Computed values

According to r2SCAN, GaPtFe$_{2}$ (space group F$\bar{4}$3m, no. 216) has a d ln M/d ln V of 0.67 and a K of 180 GPa.
According to r2SCAN+U, AgMnO3 (space group Im-3) has a d ln M/d ln V of 0.59 and a K of 193 GPa.
According to r2SCAN, Fe$_{2}$NbTi$_{3}$ (space group P4/mmm, no. 123) has a d ln M/d ln V of 8.99 and a K of 121 GPa.
According to r2SCAN, AgSrF$_{6}$ (space group R$\bar{3}$m, no. 166) has a d ln M/d ln V of 0.04 and a K of 62.8 GPa.